[HSE06+D3] Bi₂SnTe₄ in R3̄m: formation energy from the elements = -0.26 eV atom⁻¹; vs experiment: formation enthalpy -170.5 kJ/mol (298 K, EMF)
[HSE06] Hg₃Cd₃Zn₂S₈ in R3m: computed smallest direct gap = 1.56 eV